According to r²SCAN+rVV10, the (100) face of PdNiInSb [Pmn2₁] (film 3.6 angstroms in thickness) (remark: doubtful: it includes the strain energy of another functional's geometry) has a surface energy γ of 1.05 J/m^2.
At the r2SCAN meta-GGA level, Zn substituting for Pt in Ru3Pt [Pmm2] (12.5% Zn) shows a DOS within ~0.4 eV of EF of 1.019 states/eV per atom.
According to PET-OMat-S+D3(BJ) (machine-learned potential), a sheet of CdCl2 [R-3m] (5 layers) has a cleaving energy of 0.20 J/m^2.
According to PET-OMat-S (machine-learned potential), the (100) surface of La2Co2O3Se2 [I4/mmm] (6.0 Å film) (remark: not the ground state) has a surface energy γ of 0.88 J/m^2.
At the WC level, a neutral Al antisite on the Ca site (Al_Ca) in cubic Laves phase CaAl₂ (24-atom supercell) shows a DOS within ~0.4 eV of EF of 0.508 states/eV per atom.
At the r2SCAN meta-GGA level, the (110) face of B2 RuAl (film 16.8 angstroms in thickness) shows a surface energy γ of 2.47 J/m^2.
At the DFT-LDA level, Te₂Se [P1] shows a crystallographic density Dx of 6.642 g cm⁻³, a nearest-neighbor distance averaged over all atoms of 2.702 Å, an average nearest-neighbor distance around Te (CN = 2) of 2.791 Å and an average nearest-neighbor distance around Se (CN = 2) of 2.703 Å.
According to DFT (PBEsol), the (100) face of TiVO₄ [P-42₁m] (film 9.1 angstroms in thickness) has a surface energy γ of 0.70 J/m^2.